First-principles data

r2SCAN meta-GGA gives SrPdAu (space group Imma) an elastic stiffness C11 of 131 GPa, an elastic stiffness C12 of 53.9 GPa, an elastic stiffness C13 of 77.9 GPa, an elastic stiffness C22 of 136 GPa, an elastic stiffness C23 of 65.3 GPa and an elastic stiffness C33 of 121 GPa.
r2SCAN meta-GGA gives Zn2HfF8 (space group C2/m) an effective electron mass m*e (∥ [10−1]) of 0.58 m_e, an effective mass of electrons along the crystallographic b axis of 0.60 m_e and a me* (24° from c*) of 0.61 m_e.